DFT results

* hexagonal Mg4Pd2InGa (space group P-6m2): r²SCAN N(EF) 0.31 per eV per atom